DFT results

Formula, Symmetry, Case, Method, Remark, Result
rhombohedral BaOsF6, R-3, -, HISS, -, net magnetic moment 0.2 μB per atom
cubic Rb2VMnF6, Fm-3m, "neutral missing rubidium atom, cell size N_atoms = 30", LDA+U, -, net spin moment of the cell 7 μB; largest spin moment on one atom 4.549 μB
trigonal HgB2C8N8, P-3m1, "freestanding sheet, layer count 1", r2SCAN+D3(BJ), -, formation energy 0.4 eV per atom
tetragonal ordered W0.75Mo0.25, P4/nmm, -, SevenNet-l3i5 (machine-learned potential), -, formation energy 0.0 eV per atom
triclinic ordered ReS0.5Te1.5, P-1, "freestanding sheet, layer count 1", rVV10, -, electron affinity 4.1 eV
La2Ir2Cu, C2/m, "Hf substituting for La, 1 in 12", rMS-RPBEl, -, density of states within about 0.4 eV of the Fermi level 0.610 states/eV per atom
monoclinic BaLa8Ir4, C2/m, "(110) facet, d_slab = 12.3 Å", hybrid DFT (HSE06), doubtful: it includes the strain energy of another functional's geometry, surface energy 0.8 J/m²
Ga4AlN2As3, R3m, "(11-20) surface, 5.5 Å film", PET-OMAD-S (machine-learned potential), -, surface energy 0.5 J/m²
pyrite-type CdSe2, -, -, HSE06@PBE, -, calculated band gap 1.4 eV
monoclinic ordered Ta1.5Nb0.5NiSi2, Cm, -, DFT (r2SCAN), -, calculated band gap 0.0 eV
monoclinic SnSi2Se6, C2/c, -, PET-MAD-S 1.6+D3(BJ) (machine-learned potential), -, volume 27 Å³ per atom
monoclinic ordered Ga0.5Al0.5P0.75As0.25, C2, "neutral phosphorus-on-arsenic antisite defect, 32-atom simulation cell, with respect to the elemental phases", DFT-LDA, doubtful: it includes the strain energy of another functional's geometry, formation energy -0.2 eV